RPBE//r2SCAN+rVV10 gives the reaction Sn* + SiF4(g) → [1 Si in Sn's place]* + SnF4(g) at a top Sn atom (originally bonded to 5 O) on adsorbate-free rutile-type SnO₂(110) (in-plane supercell area: 1.29 nm2) (remark: not checked against measurements; sensitive to the slab's thickness) a reaction energy for the conversion step of 2.13 eV.
ωB97X-D3(BJ) gives gaseous IrBr2⁺ (quintet, cation of: iridium dibromide) (remark: a ground state's spin is unsure) an Ir–Br distance (center to ligand) of 2.288 Å and an angle between two Ir–Br bonds of 157 deg.
transition-state theory on PBEsol predicts that a single Ir adatom at a close-packed step of Rh(100) (remark: the same calculation in r2SCAN+rVV10 missed its lab check on barriers) has a rate constant k(25 °C) per path for hops along the step's lower edge of 0.00032 s⁻¹, a rate constant k(100 °C) per path for hops along the step's lower edge of 0.53 s⁻¹, a rate constant k(250 °C) per path for hops along the step's lower edge of 2500 s⁻¹ and a rate constant k(400 °C) per path for hops along the step's lower edge of 280000 s⁻¹.
LDA gives vacancy-compensated Mg-doped Pca2₁ HfO₂, Mg on 6.25% of cation sites and vacancies on 3.12% of O sites ((111) film, ε_xx = ε_yy = +2%, single SQS cell (Hf₃₀Mg₂O₆₂)) (remark: not checked against measurements) an average low-frequency dielectric constant at constant strain of 23.9, a clamped out-of-plane dielectric constant of the film (static) of 24.2, a mean optical dielectric constant of 5.00, an ε_aa(0) at fixed strain, a being the long axis of 20.7, a κ along b (static, fixed strain) of 25.1 and an ε_c at fixed strain (static, polar axis) of 25.7.
r2SCAN predicts that Ir (Fm-3m) (under a constant hydrostatic pressure of 4 GPa, in tension along [100], other stresses relaxed, stress and strain counted from the hydrostatic state) (remark: past the first instability in r2SCAN) has a d(Ir–Ir) (most elongated Ir–Ir bond, tensile strain ε = 12.5%) of 2.847 Å, a d(Ir–Ir) (most elongated Ir–Ir bond, tensile strain ε = 15%) of 2.877 Å, a d(Ir–Ir) (most elongated Ir–Ir bond, tensile strain ε = 17.5%) of 2.907 Å, a d(Ir–Ir) (most elongated Ir–Ir bond, tensile strain ε = 20%) of 2.939 Å, a d(Ir–Ir) (most elongated Ir–Ir bond, tensile strain ε = 22.5%) of 2.971 Å and a d(Ir–Ir) (most elongated Ir–Ir bond, tensile strain ε = 25%) of 3.005 Å.
HSE06 predicts that a Si dangling bond (backed by three C) near the interface of SiO2 on the polar faces of 4H-SiC (0.8 Å into the 4H-SiC from interface 1, the Si face, (0001), of 4H-SiC against SiO2, total charge 0, reaction: Si• + NH3 → Si-NH2 + H) (remark: one path at one site in one model; an end point may not be fully relaxed; not checked against measurements) has an energy change from the isolated neutral dangling bond and gaseous NH₃ to the final state of 2.21 eV.
r2SCAN predicts that an In atom (bonded to 5 O; 3.66 Å from the defect) at an O vacancy (charge 0; the missing O was bonded to 3 In and 1 Ga; nearest metals In at 1.5 Å, In at 2.1 Å, In at 2.4 Å, Ga at 2.8 Å and In at 3.7 Å) in amorphous InGaZnO₄ quenched at 270 K/ps (remark: such values missed their lab check, which had only other elements; a learned potential made the glass) has a quadrupole coupling constant C_Q of ¹¹⁵In of 176 MHz and an EFG tensor asymmetry of 0.53.
r2SCAN+rVV10 predicts that the reaction Mo(NtBu)2(NMe2)2 → Mo(NtBu)(NMe2)2* + NtBu* (Mo(NtBu)2(NMe2)2 = bis(tert-butylimido)bis(dimethylamido)molybdenum) at a full inhibitor layer of pyridine (bound by pyridine → C5H4N* + ½ H2; 4.6 per nm²) on bare Mo(110) (1.54 nm² cell) (remark: not checked against measurements; from a constrained structure, not a true saddle; the inhibitors move aside, over an unknown barrier) has a transition-state energy referenced to the reactants at infinite separation of 8.23 eV, a ΔE‡ (from the adsorbed state) of 9.01 eV and a ΔE_TS, inhibited minus uninhibited surface, each at its best site of 13.06 eV.
ωB97M-V/SMD//B3LYP-D4 gives the wet-chemical oxidation of SiGe by aqueous peracetic acid as modeled at the Si-H bond of the SiH₂(GeH₃)-H cluster (reactants plus 3 explicit H2O, etchant conc. 1 M, multistep oxidative route) (remark: this method missed its lab check) an electronic complexation energy (reactant complex minus separated reactants) of -27.4 kJ mol⁻¹, an electronic energy of the first transition state (Si–O bond formation with 2 hydrogen transfers) with respect to the isolated reactants of 48.1 kJ mol⁻¹, an electronic energy of the intermediate (IM, adduct) relative to the separated-reactant asymptote of 46.4 kJ mol⁻¹, an electronic energy of the second transition state relative to the separated reactants (H-O forms, Si-H breaks, O-O breaks and H transfer) of 93.2 kJ/mol and a relative electronic energy of the product complex (separated reactants set to zero) of -455.9 kJ mol⁻¹.
HSE06 on r2SCAN geometries gives an O atom (bonded to 4 In; 3.82 Å from the defect) at an O vacancy holding one H (charge +1; as H on metal; the missing O was bonded to 3 In; nearest metals In at 2.1 Å, In at 2.2 Å, In at 2.3 Å, In at 3.5 Å and In at 3.8 Å) in amorphous In-Ga-Zn oxide (In:Ga:Zn = 10:1:1) (remark: such values missed their lab check; a learned potential made the glass) a nuclear quadrupole coupling constant C_Q of ¹⁷O of 1.72 MHz.
HSE06-D3//r2SCAN+rVV10 predicts that H₂O adsorbed on bare tetragonal SrTiO₃(001) with TiO₂ termination (intact molecule, surface coverage 0.83 nm^-2) (remark: the real surface's reconstruction is left out) has a ΔE_ads (negative means binding) of -1.00 eV.
PBEsol gives an isolated [111] nanowire with a diameter of 0.64 nm, made of CoAl intermetallic (Pm-3m) (14 atoms/cell, cell formula Al₇Co₇, 300 K, I ∥ wire axis) (remark: not checked against measurements; a lower magnetic state may have been missed) a Sharvin conductance of 3.09 G₀, a specific ballistic conductance G_b/A of 0.744 ×10¹⁵ S/m², a (G_bal/A)/(G_bal/A)_bulk of 1.69, a conductivity relative to bulk at the same constant relaxation time of 1.26 and a percentage of ballistic conductance carried by majority-spin electrons of 48 %.